With PW91, we obtain for BrCd4PTe2 (space group Pmm2) (+2.4% strain along the [100] axis, no transverse cell relaxation) a me* of 0.07 m_0.